Calculated properties

Formula; Case; Method; Remark; Result
thermal ALD of Rh on Rh(111) from Rh(C2H4)2(acac), then AlH3(N(CH3)3); doses: 10 Pa for 2 s then 100 Pa for 10 s, with 5 s purges, acac: acetylacetonate; a mean-field microkinetic model on rev-vdW-DF2 (worse than guessing on published processes); "this model missed its lab check; the model has no sink for the precursor's carbon, so any that stays limits growth; the cycles deposit an excess of the co-reactant's metal, off the film's composition, with solid RhAl favoured; the co-reactant alone keeps depositing its own metal"; "net GPC (Rh, 300 °C) 1.1 atoms/nm²; net GPC (Rh, 400 °C) 1.2 atoms/nm²"
beta-Si3N4; substitutional antimony on the silicon site (SbSi), net spin 1 μB at charge -2 and 0 μB at charge -3; HISS; "it has rearranged away from the named sites; such values missed their lab check"; "vertical optical ionization energy, electron to the conduction band, initial charge state -3 2.42 eV; vertical emission energy for radiative hole capture at charge state -3 4.20 eV"